Simulation summary

We ran a collision-limit estimate on CCSD(T)//PBE0-D3(BJ) on the gas-phase reaction AlMeCl2(NMe3) → AlMeCl2 + NMe3 (remark: not checked against measurements) and found that its upper-limit estimate of log10(k_∞ / s⁻¹) at T = 200 °C is 1.3, its upper-limit estimate of log10(k_∞ / s⁻¹) at T = 300 °C is 4.3 and its upper-limit estimate of log10(k_∞ / s⁻¹) at T = 400 °C is 6.4.
We ran a collision-limit estimate on CCSD(T)//PBE0-D3(BJ) on the gas-phase reaction LaCp3(NH2Me) → LaCp3 + MeNH2 (remark: not checked against measurements) and found that its upper-limit estimate of log10(k_∞ / s⁻¹) at T = 200 °C is 8.2, its upper-limit estimate of log10(k_∞ / s⁻¹) at T = 300 °C is 9.8 and its upper-limit estimate of log10(k_∞ / s⁻¹) at T = 400 °C is 11.0.
We ran a collision-limit estimate on PBE0-D3(BJ) on the gas-phase reaction InCl2(NMe2) → InCl(NMe2) + Cl (remark: not checked against measurements) and found that its upper-limit estimate of log10(k_∞ / s⁻¹) at T = 200 °C is -20.8, its upper-limit estimate of log10(k_∞ / s⁻¹) at T = 300 °C is -14.0 and its upper-limit estimate of log10(k_∞ / s⁻¹) at T = 400 °C is -9.2.
When the gas-phase reaction Ti(NMe2)(OMe)3 → Ti(NMe2)(OMe)2 + OMe is calculated with a collision-limit estimate on CCSD(T)//PBE0-D3(BJ) (remark: not checked against measurements), the upper-limit estimate of log10(k_∞ / s⁻¹) at T = 200 °C is -26.2, the upper-limit estimate of log10(k_∞ / s⁻¹) at T = 300 °C is -18.3 and the upper-limit estimate of log10(k_∞ / s⁻¹) at T = 400 °C is -12.8.
When the gas-phase reaction [InMe2I]2 → 2 InMe2I is calculated with a collision-limit estimate on ωB97M(2)//PBE0-D3(BJ) (remark: not checked against measurements), the upper-limit estimate of log10(k_∞ / s⁻¹) at T = 200 °C is 6.3, the upper-limit estimate of log10(k_∞ / s⁻¹) at T = 300 °C is 8.6 and the upper-limit estimate of log10(k_∞ / s⁻¹) at T = 400 °C is 10.2.
We ran a collision-limit estimate on ωB97M(2)//PBE0-D3(BJ) on the gas-phase reaction [Be(OtBu)2]2 → 2 Be(OtBu)2 (remark: not checked against measurements) and found that its upper-limit estimate of log10(k_∞ / s⁻¹) at T = 200 °C is -2.6, its upper-limit estimate of log10(k_∞ / s⁻¹) at T = 300 °C is 1.7 and its upper-limit estimate of log10(k_∞ / s⁻¹) at T = 400 °C is 4.7.
When the gas-phase reaction TiCl3(NCO) → TiCl3 + NCO is calculated with a collision-limit estimate on r2SCAN-D4//PBE0-D3(BJ) (remark: not checked against measurements), the upper-limit estimate of log10(k_∞ / s⁻¹) at T = 200 °C is -26.4, the upper-limit estimate of log10(k_∞ / s⁻¹) at T = 300 °C is -18.5 and the upper-limit estimate of log10(k_∞ / s⁻¹) at T = 400 °C is -13.0.
When the gas-phase reaction W(NH2)6 → W(NH2)5 + NH2 is calculated with a collision-limit estimate on CCSD(T)//PBE0-D3(BJ) (remark: not checked against measurements), the upper-limit estimate of log10(k_∞ / s⁻¹) at T = 200 °C is -4.0, the upper-limit estimate of log10(k_∞ / s⁻¹) at T = 300 °C is 0.2 and the upper-limit estimate of log10(k_∞ / s⁻¹) at T = 400 °C is 3.2.